At the r²SCAN level, Sc4Cu2AuZn (R-3m) shows a quadrupole coupling size (Au) of 6.90 MHz and a highest NQR line (Au) of 3.45 MHz. According to r²SCAN+U, triclinic FeAgO4 (P-1) has a largest spin moment within a sphere of 3.19 μB. According to r²SCAN+rVV10 with HSE06 band edges, Fm-3m PbTe(100) on Fd-3m ZnAl2S4(100) (remark: this method missed its lab check) has a valence offset (film less substrate) of 2.02 eV and a conduction offset (film less substrate) of -1.19 eV. According to r²SCAN with HSE06 band edges, vanadium incorporated on the Zn sublattice in hexagonal ZnO (zinc(II) oxide) (P63mc) (Wyckoff 2b, x = 1/3, y = 2/3, z = 0.83, at the chemical potential limit most favourable to the defect) (remark: further charges may be stable) has a formation energy with Fermi level at valence band top (charge +3) of -4.63 eV. At the r²SCAN+rVV10 level, La2Co3 (P-3m1) shows a field gradient Vzz (La) of 0.97 ×10²¹ V/m², a field gradient's asymmetry (La) of 0.00, a quadrupole coupling size (La) of 4.81 MHz and a highest NQR line (La) of 1.03 MHz. According to DD-RSH-CAM, F_i in zinc-blende GeSi has a transition level above valence band (+1/-1) of 0.34 eV and a transition level below conduction band (+1/-1) of 0.67 eV. According to HSE06 + SOC, monoclinic Bi2Ge3S6 (C2/m) has a undoped Seebeck coefficient (third, 300 K) of 284 μV/K, a undoped Seebeck coefficient (third, 600 K) of 332 μV/K and a undoped Seebeck coefficient (third, 900 K) of 297 μV/K. At the r²SCAN level, the 193Ir Mössbauer spectrum of NiRu4Ir (Amm2) shows a quadrupole splitting (Ir) of 0.22 mm/s, a field gradient Vzz (Ir) of 1.43 ×10²¹ V/m² and a field gradient's asymmetry (Ir) of 0.09.